First-principles data

- product complex of the gas-phase ligand exchange Ti(CH3CH(CH3)O)4 + Si2H6 → TiH(CH3CH(CH3)O)3 + CH3CH(CH3)OSiH2SiH3, spin-zero state: ωB97X-D3(BJ) Ti-O internuclear distance for the bond broken in going from reactants to products 2.14 Å, titanium-oxygen bond order from Mayer analysis for the bond that the reaction breaks 0.29, Si-H internuclear distance for the bond broken in going from reactants to products 2.08 Å, silicon-hydrogen bond order from Mayer analysis for the bond that the reaction breaks 0.18, titanium–hydrogen distance for the bond that the reaction forms 1.75 Å, Ti-H Mayer bond order (bond formed by the reaction) 0.72
- gas-phase abstraction from AlH(CH3)2 by atomic bromine to form AlH(CH2)(CH3) and HBr: CCSD(T)//ωB97X-D3(BJ) (remark: the same calculation in ωB97M-V missed its lab check on activation energies; the saddle lies below the separated products; its basis overbinds saddles with such heavy atoms, so the barrier is probably too low) Δ‡H at 298 K (doublet PES, referenced to separated reactants) 24.9 kJ mol⁻¹
- layered hexagonal AlN co-doped with 16.7 cat% Ca and 16.7 cat% Ti, held flat, ε_xx = ε_yy = -3% referred to the wurtzite phase's (0001) plane, one SQS realization, Al32Ca8Ti8N48: GGA-PBEsol (remark: not checked against measurements) unit-cell parameter a 3.157 Å, c lattice parameter 4.843 Å
- H-covered Ge(110), neutral Se atom on Ge's site, 1.36 nm² cell: rev-vdW-DF2//r2SCAN+rVV10 (remark: r2SCAN+rVV10 missed its lab check; includes a rearrangement of the surface) E(layer 2) − E(layer 6) -0.51 eV
- wurtzite GaN (space group P63mc, no. 186), F_{N}-P_{N}, charge +1, spin 1/2, about C1 symmetry, nucleus: Ga with 4 N at 1.93 to 1.95 Å, 5.17 Å from the atom with the most spin: DD-PBE0 on HSE06 geometries (remark: this charge is never the stable one; the sign means little, as η is near 1) ⁶⁹Ga nuclear quadrupole coupling eQV_zz/h -5.54 MHz
- a 6-atom Sb cluster on Si(100)-(2×1), with one H on each dimer atom, lowest form found, unreacted with the surface: GGA-PBEsol (remark: the same calculation in r2SCAN+rVV10 missed its lab check; rests on an intact structure that is metastable against reacting with the surface; a cluster changed between flat and heaped in this method; the flat form isn't level) binding energy per atom relative to isolated adatoms (positive = bound) 1.81 eV, dissociation energy for loss of one atom as an isolated adatom 2.51 eV, average binding energy per atom of the supported cluster, free-atom reference (positive = bound) 2.67 eV, energy required to break up into separate 4- and 2-atom clusters on the surface 1.65 eV, energy required to break up into separate 3- and 3-atom clusters on the surface 3.04 eV
- MoF6* on Si-terminated tetragonal MoSi2(112) with I* preadsorbed at 4.8 nm⁻², 1.24 nm² surface supercell: optB88-vdW//rev-vdW-DF2 (remark: the same calculation in rev-vdW-DF2 missed its lab check on clean surfaces; the surface itself rearranges; the layer rearranges into a higher form than its reference, and a lower one may exist; a ligand has nearly left the adsorbed molecule) E_ad (negative = bound) -1.23 eV, change in E_ads with respect to the pristine surface (positive = less strongly bound) 1.46 eV
- tetragonal SrTiO3 (space group I4/mcm), Au on Ti's site, net spin 0 μB at charge +1 and 1 μB at charge 0: r²SCAN (remark: one charge is never the lowest (negative U); depends on the cell's size; may include a distortion of the host itself) offset ΔQ of the potential energy curve minima for charge states +1 and 0 6.16 amu^½ Å, max. atomic displacement, +1/0 0.38 Å
- cyclo[C(CHCH)CHCHCHCH] adsorbate on Ni/Si-terminated NiSi(010), Miller indices for b < a < c: rev-vdW-DF2 nearest-neighbour C_ads–Si_surf distance 1.87 Å, nearest-neighbour C_ads–Ni_surf distance 2.11 Å, d_max(C-C) within the adsorbate 1.56 Å
- OH-terminated α-cristobalite SiO2(101) with 4.9 single Si-OH groups per nm², band of the umbrella of CH3 bonded to Si (3 modes per cell) at the reacting site before the step O-SiMe3* + Sn(NMe2)4 → O-Sn(NMe2)3* + SiMe3(NMe2) (earlier: SiMe3(NMe2) binds at O-H and loses NMe2 as HNMe2), 1.6 nm² supercell: rev-vdW-DF2 (remark: such values missed their lab check in r2SCAN+rVV10) harmonic band position averaged over modes with intensities as weights 1243 cm^-1
- ZrSi2 (space group Cmcm), P trapped at a vacancy of Si, the lowest of the inequivalent Si sites, P next to 2 Si and 6 Zr: r²SCAN Bader charge on P -1.48 e, phosphorus atomic volume V from Bader partitioning 20.0 Å³
- hydroxylated rutile SnO2(110), with 4.7 terminal OH and 4.7 bridging OH per nm², ordered monolayer of the aminosilane C16H37NSi (O-H* + R-SiMe2(NMe2) → O-SiMe2R* + HNMe2, R = dodecyl), 3.11 molecules per square nanometre, with 2 in the computational cell: optB88-vdW on rev-vdW-DF2 geometries (remark: this kind of calculation missed its lab check; sensitive to the slab's thickness; such changes were mostly too negative) ΔWF upon coating (vacuum-level offset, band bending not included) -0.37 eV